Computed values

* 4H-SiC in P63mc, B on C's site next to interstitial C, 4H polytype, charge 0, spin 1/2, on the quasi-cubic site of C, about Cs symmetry, nucleus: B with 1 C at 1.39 Å and 2 Si at 1.87 to 1.90 Å, part of the defect, 1.39 Å from the atom with the most spin: HSE06 (remark: this charge is never the stable one; in a test radical the isotropic part was over 25% off the all-electron value) a_iso(¹¹B) -20.6 MHz, axial part b of the boron-11 hyperfine tensor (where A∥ = a + 2b) 7.39 MHz
* diamond cubic Si in Fd-3m, no. 227, B_Si–N_Si center, charge -1, spin 1/2, about C3v symmetry, nucleus: B with 3 Si at 2.01 Å, part of the defect and with the most spin: HSE06 (remark: sensitive to the k-mesh; in a test radical the isotropic part was over 25% off the all-electron value) a_iso(¹¹B) 38.0 MHz, axial part b of the boron-11 hyperfine tensor (where A∥ = a + 2b) 20.9 MHz